{"compound": "H-terminated Si(111) with one H per top-layer Si atom", "system": "etch step (*Si)GeH3 → *SiH + GeH2(g) (GeH2 leaving), A = 1.15 nm² per surface cell", "method": "r2SCAN+rVV10", "remark": "this method missed its lab check on barriers; a lower path may exist; the products lie above the transition state; the saddle covers only part of the step", "activation energy [eV]": 1.46, "maximum energy climb along the path through desorption, from any state to a later one [eV]": 2.29}
{"compound": "hydroxylated (101) surface of α-cristobalite SiO2 with 4.9 single silanol groups nm⁻²", "system": "etch step (*CH2)2(*O)SiF + H(g) → (*CH2)(*O)SiHF + *CH2• (H• breaking the Si-C back bond, from the Si side; CH2 in place of two of the site's O neighbours), A = 1.63 nm² per surface cell", "method": "RPBE//r2SCAN+rVV10", "remark": "r2SCAN+rVV10 missed its lab check on barriers; semilocal DFT tends to lower or remove radicals' barriers", "activation energy E_a, referenced to the adsorbed state [eV]": 0.64, "transition state energy with respect to the separated reactants [eV]": 0.71, "activation energy of the reverse reaction [eV]": 0.25, "highest overall barrier between any state and a later state on the energy profile [eV]": 0.71}